electron-attachment-induced fragmentation of vapor-phase CFBr2I into CFBr2⁻ and neutral I by B2GP-PLYP-D3(BJ)//ωB97X-D3(BJ) (remark: not checked against measurements) => thermochemical threshold Eth(0 K) -0.41 eV
a-In-Zn-O (cation ratio In:Zn = 2:1), H that isn't a hydroxyl's at an O vacancy holding one H (charge 0; with one electron trapped on metals) by r2SCAN (remark: not checked against measurements; a learned potential made the glass; such forms are almost never the stable ones; most sites may ionize in a larger cell; some sites aren't minima in HSE06) => mean ¹H A_iso over 4 sites 81 MHz, minimum isotropic ¹H hyperfine coupling constant over 4 sites 31 MHz, isotropic ¹H HFCC (max. of 4 sites) 190 MHz, 1σ(A_iso) for ¹H over 4 sites 73 MHz
HfF4 on Si(100)-(2×1) with each dimer atom capped by a single H, not dissociated, surface concentration 0.85E14 cm-2 by r2SCAN+rVV10 => slab deformation energy 0.02 eV, E_def(adsorbate) 0.08 eV, interaction energy of the strained adsorbate and surface in the distortion/interaction analysis -0.71 eV, dispersion component of the adsorption energy from the nonlocal correlation functional -0.26 eV, ZPE change on adsorption 0.01 eV, highest harmonic vibrational frequency of the adsorbate 664 cm-1
the gas-phase dissociative electron attachment e⁻ + MoF3Cl3 → MoF3Cl2⁻ + Cl by ωB97M-V//ωB97X-D3(BJ) (remark: not checked against measurements; unsure, as CCSD(T) disagrees) => thermochemical threshold Eth(0 K) -2.47 eV